Simulation summary

Calculations on BaMgP2O7 (barium magnesium pyrophosphate) (P2_1/c) (T/K = 300) with r2SCAN meta-GGA yield a phonon frequency at which cumulative κ_lat reaches 90% of the total of 194 1/cm. With r2SCAN+U+rVV10, we obtain for MnMoTeO6 (P2_12_12) (T/K = 300) a phonon frequency at which cumulative κ_lat reaches 50% of the total of 52 1/cm and a phonon frequency at which cumulative κ_lat reaches 90% of the total of 207 1/cm. Calculations on Mn2(SO4)3 (manganese(III) sulfate) (R-3) (T/K = 600) with r2SCAN+U yield a phonon frequency at which cumulative κ_lat reaches 90% of the total of 178 1/cm. With r2SCAN meta-GGA, we obtain for KSbB2O6 (Cc) (T/K = 300) a phonon frequency at which cumulative κ_lat reaches 90% of the total of 187 1/cm. Calculations on NaZnPO4 (sodium zinc phosphate) (P2_1/c) (T/K = 300) with r2SCAN meta-GGA yield a phonon frequency at which cumulative κ_lat reaches 90% of the total of 117 1/cm. Calculations on Na3WO4Cl (P4/nmm) (T/K = 300) with r2SCAN meta-GGA yield a phonon frequency at which cumulative κ_lat reaches 50% of the total of 58 1/cm and a phonon frequency at which cumulative κ_lat reaches 90% of the total of 280 1/cm. Calculations on CaB12H12 (calcium dodecahydro-closo-dodecaborate) (C2/c) (T/K = 300) with r2SCAN meta-GGA yield a phonon frequency at which cumulative κ_lat reaches 50% of the total of 73 1/cm and a phonon frequency at which cumulative κ_lat reaches 90% of the total of 174 1/cm. With r2SCAN+U, we obtain for Fe2SiO4 (iron orthosilicate) (R-3) (T/K = 300) a phonon frequency at which cumulative κ_lat reaches 50% of the total of 100 1/cm and a phonon frequency at which cumulative κ_lat reaches 90% of the total of 256 1/cm. Calculations on Er3Al5O12 (erbium aluminum garnet) (Ia-3d) (T/K = 300) with r2SCAN meta-GGA yield a phonon frequency at which cumulative κ_lat reaches 50% of the total of 55 1/cm and a phonon frequency at which cumulative κ_lat reaches 90% of the total of 149 1/cm. Calculations on Sr2Co(BO3)2 (C2/m) (T/K = 300) with r2SCAN+U yield a phonon frequency at which cumulative κ_lat reaches 50% of the total of 71 1/cm and a phonon frequency at which cumulative κ_lat reaches 90% of the total of 227 1/cm. With r2SCAN meta-GGA, we obtain for Cs2PtTeO6 (P-3m1) (at 300 K) a phonon frequency at which cumulative κ_lat reaches 50% of the total of 184 1/cm and a phonon frequency at which cumulative κ_lat reaches 90% of the total of 329 1/cm. Calculations on AlAsO4 (I-4) (at 300 K) with r2SCAN meta-GGA yield a phonon frequency at which cumulative κ_lat reaches 50% of the total of 72 1/cm and a phonon frequency at which cumulative κ_lat reaches 90% of the total of 155 1/cm. With r2SCAN meta-GGA, we obtain for Ca6Co(CN2)2N3 (P2_12_12) (T/K = 300) a phonon frequency at which cumulative κ_lat reaches 50% of the total of 80 1/cm and a phonon frequency at which cumulative κ_lat reaches 90% of the total of 197 1/cm. Calculations on K2SmMoO4(PO4) (Ibca) (T/K = 300) with r2SCAN meta-GGA yield a phonon frequency at which cumulative κ_lat reaches 50% of the total of 118 1/cm. With r2SCAN meta-GGA, we obtain for IrSb3 (iridium triantimonide) (Im-3) (T/K = 300) a phonon frequency at which cumulative κ_lat reaches 50% of the total of 42 1/cm and a phonon frequency at which cumulative κ_lat reaches 90% of the total of 111 1/cm. With r2SCAN meta-GGA, we obtain for Cu3GeO2(PO4)2 (P21/m) (at 600 K) a phonon frequency at which cumulative κ_lat reaches 50% of the total of 60 1/cm and a phonon frequency at which cumulative κ_lat reaches 90% of the total of 240 1/cm. With r2SCAN meta-GGA, we obtain for Gd2W4O15 (P21/c) (at 300 K) a phonon frequency at which cumulative κ_lat reaches 90% of the total of 122 1/cm. With r2SCAN meta-GGA, we obtain for SnO(SeO3) (Ima2) (T/K = 300) a phonon frequency at which cumulative κ_lat reaches 50% of the total of 53 1/cm and a phonon frequency at which cumulative κ_lat reaches 90% of the total of 311 1/cm. With r2SCAN meta-GGA, we obtain for CsMn(CN)3 (Fm-3m) (T/K = 600) a phonon frequency at which cumulative κ_lat reaches 90% of the total of 347 1/cm. Calculations on CaGe(SO4)3 (R3c) (T/K = 300) with r2SCAN meta-GGA yield a phonon frequency at which cumulative κ_lat reaches 90% of the total of 234 1/cm. With r2SCAN meta-GGA, we obtain for LiAlB2O5 (C2/c) (T/K = 300) a phonon frequency at which cumulative κ_lat reaches 90% of the total of 215 1/cm. Calculations on Cu6CrO8 (Pm-3) (T/K = 300) with r2SCAN+U yield a phonon frequency at which cumulative κ_lat reaches 50% of the total of 64 1/cm and a phonon frequency at which cumulative κ_lat reaches 90% of the total of 163 1/cm. Calculations on CuBSe2 (C2/m) (at 600 K) with r2SCAN meta-GGA yield a phonon frequency at which cumulative κ_lat reaches 90% of the total of 193 1/cm. With r2SCAN meta-GGA, we obtain for ScP3O9 (scandium metaphosphate) (Cc) (T/K = 300) a phonon frequency at which cumulative κ_lat reaches 90% of the total of 281 1/cm. Calculations on quadruple perovskite TbCu3Fe4O12 (T/K = 600) with r2SCAN+U yield a phonon frequency at which cumulative κ_lat reaches 50% of the total of 64 1/cm and a phonon frequency at which cumulative κ_lat reaches 90% of the total of 395 1/cm. With r2SCAN meta-GGA, we obtain for RbAu(SO4)2 (P-1) (T/K = 300) a phonon frequency at which cumulative κ_lat reaches 50% of the total of 64 1/cm. With r2SCAN+U, we obtain for beta-vanadyl sulfate (Pnma) (T/K = 600) a phonon frequency at which cumulative κ_lat reaches 50% of the total of 88 1/cm and a phonon frequency at which cumulative κ_lat reaches 90% of the total of 927 1/cm. With r2SCAN+U, we obtain for Cr2(SO4)3 (chromium(III) sulfate) (R-3) (T/K = 600) a phonon frequency at which cumulative κ_lat reaches 50% of the total of 63 1/cm and a phonon frequency at which cumulative κ_lat reaches 90% of the total of 268 1/cm. Calculations on tavorite-type iron fluorosulfate (C2/c) (T/K = 300) with r2SCAN+U yield a phonon frequency at which cumulative κ_lat reaches 90% of the total of 229 1/cm. With r2SCAN meta-GGA, we obtain for alpha-Na3PO4 (P-421c) (at 300 K) a phonon frequency at which cumulative κ_lat reaches 50% of the total of 73 1/cm and a phonon frequency at which cumulative κ_lat reaches 90% of the total of 241 1/cm. Calculations on SrB12H12 (P31c) (at 600 K) with r2SCAN meta-GGA yield a phonon frequency at which cumulative κ_lat reaches 90% of the total of 80 1/cm. With r2SCAN meta-GGA, we obtain for α-magnesium arsenide (T/K = 300) a phonon frequency at which cumulative κ_lat reaches 50% of the total of 41 1/cm and a phonon frequency at which cumulative κ_lat reaches 90% of the total of 99 1/cm.